First-principles data

Task: estimate the r²SCAN result for O3-NaTiO2.
Answer: ratio of the second-greatest to the greatest of the three principal plasma energies 1, share of sunlight that a flat surface absorbs 67 %, transmittance of daylight through a film 10 nm thick 98 %, plasmonic quality −ε1/ε2 at 633 nm 0.00, reflectance at 633 nm 28 % and contrast of the reflectance between polarisations at 633 nm 28 points

Task: estimate the r²SCAN result for Na4SrPd (Cmcm).
Answer: ratio of the second-greatest to the greatest of the three principal plasma energies 0.83, share of sunlight that a flat surface absorbs 22 %, transmittance of daylight through a film 10 nm thick 69 %, plasmonic quality −ε1/ε2 at 633 nm 2.28, reflectance at 633 nm 77 % and contrast of the reflectance between polarisations at 633 nm 17 points

Q: What does r²SCAN give for intermetallic Ca2LaIr (Pnma)?
A: The ratio of the second-greatest to the greatest of the three principal plasma energies is 0.96, the share of sunlight that a flat surface absorbs is 46 %, the transmittance of daylight through a film 10 nm thick is 34 %, the plasmonic quality −ε1/ε2 at 633 nm is 0.16, the reflectance at 633 nm is 53 % and the contrast of the reflectance between polarisations at 633 nm is 18 points.

Task: estimate the r²SCAN result for Ti10O13N3 (Cm).
Answer: ratio of the second-greatest to the greatest of the three principal plasma energies 0.41, share of sunlight that a flat surface absorbs 64 %, transmittance of daylight through a film 200 nm thick 3 %, reflectance at 555 nm 17 % and contrast of the reflectance between polarisations at 555 nm 29 points

Task: estimate the r²SCAN result for intermetallic NiCu3Ga4Al4 (R-3m).
Answer: ratio of the second-greatest to the greatest of the three principal plasma energies 1, share of sunlight that a flat surface absorbs 27 %, transmittance of daylight through a film 10 nm thick 35 %, plasmonic quality −ε1/ε2 at 633 nm 0.69, reflectance at 633 nm 61 % and contrast of the reflectance between polarisations at 633 nm 10 points